According to DFT (PBEsol), a neutral native molybdenum interstitial (Mo_i) in Mo3Se3I (R-3, no. 148) (28-atom cell, μi = μi(pure element)) has a formation energy of 1.60 eV.
At the PET-OMAD-S (machine-learned potential) level, a neutral hydrogen interstitial defect (H_i) in SrAu2In (P6_3/mmc, no. 194) (32-atom cell, μi = μi(pure element)) shows a formation energy of -0.03 eV.
According to r2SCAN meta-GGA, a neutral native silicon interstitial (Si_i) in Ba3Cu2Si4 (C2/m, no. 12) (27-atom cell, μi = μi(pure element)) has a formation energy of 1.04 eV.
According to HSE06 hybrid DFT, the neutral niobium vacancy (VNb) (site 4 of 5) in Nb11W (Immm, no. 71) (36-atom host supercell, Nb-rich regime) (remark: doubtful: it includes the strain energy of another functional's geometry) has a formation energy of 3.00 eV.
According to r2SCAN meta-GGA, neutral antisite iron on the copper sublattice (FeCu) in FePt9Cu2 (P4/mmm, no. 123) (48-atom cell, μi = μi(pure element)) (remark: not the ground state) has a formation energy of -0.78 eV.
At the DFT (PBEsol) level, neutral antisite beryllium on the lithium sublattice (BeLi) in LiBeAs (P6_3mc, no. 186) (72-atom cell, μi = μi(pure element)) shows a formation energy of 2.96 eV.
According to PET-OMAD-S (machine-learned potential), the neutral platinum vacancy (VPt) in PtAgF6 (R-3, no. 148) (32-atom cell, μi = μi(pure element)) has a formation energy of 5.83 eV.
According to optPBE-vdW, a neutral native barium interstitial (Ba_i) in BaCu3S3 (R-3, no. 148) (28-atom cell, μi = μi(pure element)) (remark: doubtful: it includes the strain energy of another functional's geometry) has a formation energy of -3.14 eV.
According to PET-OMat-S (machine-learned potential), a neutral Li interstitial in RbAsO2 (Pbcm) (32-atom cell, from the pure elements) has a formation energy of -0.25 eV.
At the PET-OMat-S (machine-learned potential) level, a neutral Zr vacancy in ZrTaSi (P4/nmm) (24-atom cell, from the pure elements) shows a formation energy of 4.44 eV.
At the MS-PBEl level, the neutral molybdenum vacancy (VMo) (site 1 of 2) in a sheet of TaMo2S6 (27-atom cell, μi = μi(pure element)) (remark: doubtful: it includes the strain energy of another functional's geometry) shows a formation energy of 6.66 eV.
According to DFT-LDA, a neutral Ca vacancy in CaMnAsH (P4/nmm) (32-atom cell, from the pure elements) (remark: doubtful: it includes the strain energy of another functional's geometry) has a formation energy of 3.77 eV.
At the DFT (PBEsol) level, a neutral native oxygen interstitial (O_i) in PdTe2O5 (C2/c, no. 15) (32-atom cell, μi = μi(pure element)) (remark: doubtful: it relaxed to a cell whose proportions differ from the given one's by over 8%) shows a formation energy of 0.57 eV.
At the DFT-LDA level, the neutral fluorine vacancy (VF) (site 2 of 4) in GaF3 (Cmcm, no. 63) (24-atom host supercell, Ga-rich regime) (remark: doubtful: it includes the strain energy of another functional's geometry) shows a formation energy of 1.92 eV.
At the r2SCAN+rVV10 level, a neutral oxygen interstitial defect (O_i) in Cs2InCrBr6 (Fm-3m, no. 225) (30-atom cell, μi = μi(pure element)) (remark: not the ground state; doubtful: it includes the strain energy of another functional's geometry) shows a formation energy of -0.82 eV.
According to PET-OMat-S (machine-learned potential), neutral antisite iron on the nickel sublattice (FeNi) in Fe9Pt2Ni (P4/mmm, no. 123) (48-atom cell, μi = μi(pure element)) has a formation energy of 0.29 eV.